First-principles data

Formula; Case; Functional; Remark; Result
hydroxylated (-111) surface of monoclinic HfO2 with 2.3 terminal OH/nm² and 2.3 bridging OH/nm²; band of the bend of OH bonded to Hf (one mode per cell) at the reacting site before the step O-H* + AlMe3 → O-AlMe2* + CH4, A_cell = 1.3 nm²; r2SCAN+rVV10; such values missed their lab check in r2SCAN+rVV10; harmonic wavenumber 689 1/cm
amorphous InGaZnO4 with 6.9 OH per nm²; band of the O-H stretch of OH bonded to Ga (one mode per cell) at the reacting site before the step O-SiH3* + H2O → O-SiH2(OH)* + H2 (earlier: SiH3(NiPr2) binds at O-H and loses NiPr2 as HNiPr2), 1.2 nm² cell; r2SCAN+rVV10; one small patch, and a learned potential made the glass; "average length of the stretching bonds 0.962 Å; Cartesian spring constant between the bonded atoms along the internuclear axis 50.0 eV/Å²"
amorphous In-Ga oxide (In:Ga = 1:5); "O atom (neighbours Ga at 1.88 Å (which has 3 O), Ga at 1.91 Å (5 O), In at 2.03 Å (6 O); 3.67 Å from the defect) at an O vacancy holding one H (charge -1; as H on metal; the missing O was bonded to 3 Ga; nearest metals Ga at 1.4 Å, Ga at 1.9 Å, Ga at 2.0 Å, Ga at 3.2 Å and Ga at 3.5 Å)"; HSE06 on r2SCAN geometries; "such values missed their lab check; a learned potential made the glass; metals trap two of the electrons, and in HSE06 such forms are almost never as stable as charge +1"; "¹⁷O quadrupole coupling C_Q (eQV_zz/h) 5.11 MHz; electric field gradient asymmetry parameter 0.77"
low-cristobalite SiO2 (101) facet terminated by single silanols at 4.9/nm²; "N atom (in CH5InN; bonded to 2 H and In; accepting an H bond from O) of the adsorbed product of the step O-InMe2* + NH3 → O-InMe(NH2)* + CH4 (earlier: InMe3 binds at O-H and loses Me as CH4), coverage 0.61 × 10¹⁴ cm⁻²"; r2SCAN on r2SCAN+rVV10 geometries; the product may have lower forms; "N Bader charge (ground state) -1.32 e; atoms-in-molecules (AIM) charge on N with the core vacancy present and its charge counted -1.24 e; adsorbate Bader electron gain in the core-hole state (overstates charge transfer) 0.19"